Simulation summary

With r²SCAN, we obtain for NbMo$_4$ in C2/m (remark: metallic, and in good metals electrons carry most of the heat) a ratio of bulk modulus to shear modulus of 2.26, a longitudinal sound velocity of 6.38 km s⁻¹, a transverse elastic wave velocity v$_t$ of 3.37 km s⁻¹, an average acoustic velocity of 3.76 km s⁻¹, a θ$_{Debye}$ of 444 K and a minimum lattice thermal conductivity of 1.1 W m-1 K-1. When Nb0.2Mo0.8 (alloy, bcc, Im-3m) is measured, the Debye temperature is 461 K (calorimetric).